DFT results

formula; space group; system; method; remark; result; experimental value
In5AlP2As4; P3m1; Ti substituting for In (site 2 of 5), 5% Ti; r²SCAN; -; "a-axis lattice constant 4.198 Å; unit-cell parameter c 20.80 Å; mean dopant-site bond length (CN = 4) 2.515 Å; relative change in mean atomic volume -0.513 %"; -
AgInSe2; Pna21; -; GGA-PBEsol; -; E_f -0.37 eV atom⁻¹; AgInSe2 (I-42d): formation enthalpy = -0.6265 eV/atom
ytterbium nickel germanide YbNi2Ge2; #139; -; PET-OMat-S (machine-learned potential); -; E_f -0.65 eV atom⁻¹; -
In2AsSb; Pmc21; -; PET-OMat-S (machine-learned potential); -; mean atomic volume 33.0 A^3/atom; -
lithium tin selenide Li2Sn2Se3; #2; Pb_Sn center, 1 in 10; r²SCAN; doubtful: the cells may differ in a second way, such as a distortion that only some of them made, so their differences needn't come from the stated change; energy of substitution -0.49 eV; -
vanadium palladium nickel germanide VPd2NiGe2; #11; -; GGA-PBEsol; -; θD^el 323.8 K; -
Mg-Hf-Pd compound MgHf3Pd12; #123; neutral Mg_Hf center (site 2 of 2), 32-atom cell; r²SCAN; -; "mean outward relaxation of the nearest neighbours around the defect 0.004 Å; largest atomic shift in the host crystal 0.057 Å"; -
calcium-intercalated graphite (C6Ca); -; (10-10)-oriented surface, 6.2 Å film; PET-MAD-S 1.6 (machine-learned potential); -; E_surf 2.52 J/m^2; -